{"formula": "GaTa2Te2", "sg": "C2/m", "xc": "r2SCAN", "volume per atom [Å³/atom]": 25.7}
{"formula": "ScZr5N8", "sg": "C2/m", "xc": "r2SCAN", "heat of formation [eV/atom]": -1.68}
{"formula": "Mg3Pt6Ga2Sb", "sg": "I4/mmm", "xc": "r2SCAN", "computed bandgap [eV]": 0.00}
{"formula": "Y₂₃AgAl₈O₄₈", "sg": "P1, #1", "case": "gap: HSE06, wavelength: 589, thickness: 500", "xc": "an independent-particle absorption spectrum (r²SCAN, shifted to HSE06's gap)", "computed blueshift of the optical absorption onset from the electronic band gap [eV]": 0.03, "refractive index at a wavelength of 589 nm": 2.08, "optical birefringence at 589 nm": 0.226}